{"formula": "unmodified iridium (111)", "case": "ordered monolayer of the phosphonic acid C7H9O3P (R-PO(OH)2 → RPO3H* + ½ H2, R = benzyl), coverage 5.24 molecules nm⁻², 2 per surface cell", "xc": "rev-vdW-DF2", "remark": "not checked against measurements; a thicker slab probably binds a little more strongly", "grafting energy per molecule from the vapour onto the ungrafted surface (favourable when negative) [eV]": -1.32, "reaction energy per unit area relative to the uncoated surface and gas-phase molecules (negative = favorable) [eV/nm²]": -6.9}
{"formula": "unmodified rhodium (111)", "case": "ordered monolayer of the carboxylic acid C13H10O2 (R-COOH → RCOO* + ½ H2, R = biphenyl-4-yl), coverage 3.22 molecules nm⁻², 1 per surface cell", "xc": "rev-vdW-DF2", "remark": "not checked against measurements", "grafting energy per molecule from the vapour onto the ungrafted surface (favourable when negative) [eV]": -1.35, "reaction energy per unit area relative to the uncoated surface and gas-phase molecules (negative = favorable) [eV/nm²]": -4.3, "work function Φ of the uncoated substrate [eV]": 5.46}
{"formula": "unmodified gold (111)", "case": "ordered monolayer of the sulfonic acid C6H6O3S (R-SO3H → RSO3* + ½ H2, R = phenyl), coverage 3.92 molecules nm⁻², 2 per surface cell", "xc": "optB88-vdW on rev-vdW-DF2 geometries", "remark": "not checked against measurements; without the herringbone reconstruction", "grafting energy per molecule from the vapour onto the ungrafted surface (favourable when negative) [eV]": -0.61}
{"formula": "bare (-111) surface of the monoclinic polymorph of ZrO2", "case": "ordered monolayer of the carboxylic acid C8H8O2 (R-COOH → RCOO* + H*, R = benzyl, H* on a surface anion), coverage 2.25 molecules nm⁻², 1 per surface cell", "xc": "r²SCAN+rVV10 on rev-vdW-DF2 geometries", "remark": "not checked against measurements", "grafting energy per molecule from the vapour onto the ungrafted surface (favourable when negative) [eV]": -3.25}
{"formula": "bare rutile TiO2(110)", "case": "ordered monolayer of the thiol C6H6S (R-SH → RS* + H*, R = phenyl, H* on a surface anion), coverage 3.49 molecules nm⁻², 2 per surface cell", "xc": "r²SCAN+rVV10 on rev-vdW-DF2 geometries", "remark": "not checked against measurements; sensitive to the slab's thickness; protons moved, so the layer isn't quite the equation's product", "grafting energy per molecule from the vapour onto the ungrafted surface (favourable when negative) [eV]": -1.16}
{"formula": "unmodified tantalum (110)", "case": "ordered monolayer of the phosphonic acid C12H24F3O3P (R-PO(OH)2 → RPO3H* + ½ H2, R = 12,12,12-trifluorododecyl), coverage 3.26 molecules nm⁻², 1 per surface cell", "xc": "rev-vdW-DF2", "remark": "not checked against measurements", "grafting energy per molecule from the vapour onto the ungrafted surface (favourable when negative) [eV]": -4.31, "reaction energy per unit area relative to the uncoated surface and gas-phase molecules (negative = favorable) [eV/nm²]": -14.0, "work function Φ of the uncoated substrate [eV]": 5.00}
{"formula": "bare rutile SnO2(110)", "case": "ordered monolayer of the phosphonic acid C6H7O3P (R-PO(OH)2 → RPO3H* + H*, R = phenyl, H* on a surface anion), 2.33 molecules per nm², 1 per cell", "xc": "BEEF-vdW on rev-vdW-DF2 geometries", "remark": "not checked against measurements; sensitive to the slab's thickness; protons moved, so the layer isn't quite the equation's product", "grafting energy per molecule from the vapour onto the ungrafted surface (favourable when negative) [eV]": -3.26}
{"formula": "pristine TiN(100)", "case": "ordered monolayer of the phosphonic acid C18H39O3P (R-PO(OH)2 → RPO3H* + ½ H2, R = octadecyl), coverage 4.48 molecules nm⁻², 2 per surface cell", "xc": "rev-vdW-DF2", "remark": "not checked against measurements", "grafting energy per molecule from the vapour onto the ungrafted surface (favourable when negative) [eV]": -4.55, "reaction energy per unit area relative to the uncoated surface and gas-phase molecules (negative = favorable) [eV/nm²]": -20.4, "work function Φ of the uncoated substrate [eV]": 3.20}
{"formula": "unmodified niobium (110)", "case": "ordered monolayer of the carboxylic acid C19H38O2 (R-COOH → RCOO* + ½ H2, R = octadecyl), coverage 5.21 molecules nm⁻², 2 per surface cell", "xc": "rev-vdW-DF2", "remark": "not checked against measurements; a carboxylate has bent over, and binds through its carbon too", "grafting energy per molecule from the vapour onto the ungrafted surface (favourable when negative) [eV]": -4.38, "reaction energy per unit area relative to the uncoated surface and gas-phase molecules (negative = favorable) [eV/nm²]": -22.8}
{"formula": "unmodified platinum (111)", "case": "ordered monolayer of the phosphonic acid C12H27O3P (R-PO(OH)2 → RPO3H* + ½ H2, R = dodecyl), coverage 5 molecules nm⁻², 1 per surface cell", "xc": "r²SCAN+rVV10 on rev-vdW-DF2 geometries", "remark": "not checked against measurements; includes a rearrangement of the surface", "grafting energy per molecule from the vapour onto the ungrafted surface (favourable when negative) [eV]": -1.99}
{"formula": "bare Ag(111)", "case": "ordered monolayer of the phosphonic acid C11H23O3P (R-PO(OH)2 → RPO3H* + ½ H2, R = undec-10-enyl), 4.63 molecules per nm², 1 per cell", "xc": "BEEF-vdW on rev-vdW-DF2 geometries", "remark": "not checked against measurements", "grafting energy per molecule from the vapour onto the ungrafted surface (favourable when negative) [eV]": -1.23, "work function Φ of the uncoated substrate [eV]": 4.65}
{"formula": "alpha-phase Al2O3 with a clean exposed (0001) plane", "case": "ordered monolayer of the phosphonic acid C11H26NO3P (R-PO(OH)2 → RPO3H* + H*, R = 11-aminoundecyl, H* on a surface anion), coverage 5.11 molecules nm⁻², 1 per surface cell", "xc": "BEEF-vdW on rev-vdW-DF2 geometries", "remark": "not checked against measurements; protons moved, so the layer isn't quite the equation's product; includes a rearrangement of the surface", "grafting energy per molecule from the vapour onto the ungrafted surface (favourable when negative) [eV]": -3.40}
{"formula": "bare Ni(111)", "case": "ordered monolayer of the phosphonic acid C12H11O3P (R-PO(OH)2 → RPO3H* + ½ H2, R = biphenyl-4-yl), 4.81 molecules per nm², 2 per cell", "xc": "r²SCAN+rVV10 on rev-vdW-DF2 geometries", "remark": "not checked against measurements", "grafting energy per molecule from the vapour onto the ungrafted surface (favourable when negative) [eV]": -2.51, "work function Φ of the uncoated substrate [eV]": 5.00}
{"formula": "bare wurtzite ZnO(10-10)", "case": "ordered monolayer of the phosphonic acid C11H25O4P (R-PO(OH)2 → RPO3H* + H*, R = 11-hydroxyundecyl, H* on a surface anion), 2.39 molecules per nm², 2 per cell", "xc": "optB88-vdW on rev-vdW-DF2 geometries", "remark": "not checked against measurements; protons moved, so the layer isn't quite the equation's product", "grafting energy per molecule from the vapour onto the ungrafted surface (favourable when negative) [eV]": -4.48}
{"formula": "bare NiAl(110)", "case": "ordered monolayer of the alkyne C8H6 (R-C≡CH → RCC* + ½ H2, R = phenyl), 3.46 molecules per nm², 2 per cell", "xc": "BEEF-vdW on rev-vdW-DF2 geometries", "remark": "not checked against measurements", "grafting energy per molecule from the vapour onto the ungrafted surface (favourable when negative) [eV]": -0.99, "work function Φ of the uncoated substrate [eV]": 4.91}
{"formula": "unmodified ruthenium (0001)", "case": "ordered monolayer of the carboxylic acid C12H22O2 (R-COOH → RCOO* + ½ H2, R = undec-10-enyl), coverage 4.54 molecules nm⁻², 2 per surface cell", "xc": "rev-vdW-DF2", "remark": "not checked against measurements", "grafting energy per molecule from the vapour onto the ungrafted surface (favourable when negative) [eV]": -2.15, "reaction energy per unit area relative to the uncoated surface and gas-phase molecules (negative = favorable) [eV/nm²]": -9.8, "work function Φ of the uncoated substrate [eV]": 5.34}